Computed values

| compound | symmetry | system | method | remark | surface energy [J/m2] |
|---|---|---|---|---|---|
| Na2Ca9Sn3O4 | Cmmm, #65 | (001) facet | r2SCAN+rVV10 | - | 1.02 |
| Fe2Ga | P6222, #180 | (11-21) facet | DFT (r2SCAN) | - | 1.79 |
| BaPdPtTlIn | P4/nmm, #129 | (100) facet | DFT (r2SCAN) | - | 0.68 |
| CdTe2 | Pa-3, #205 | (100) facet | r2SCAN+rVV10 | - | 0.35 |
| LiNiGe | P63/mmc, #194 | (10-12) facet, spin-unpolarized | DFT (r2SCAN) | - | 0.84 |
| MgZrRh2 | Fm-3m, #225 | (211) facet | DFT-PBEsol | - | 2.17 |
| Be5Sb2Te4 | I41/amd | (103) surface | DFT (r2SCAN) | may be polar | 0.56 |
| MgNi3Cu2 | R3m, #160 | (10-17) facet | DFT (r2SCAN) | - | 1.75 |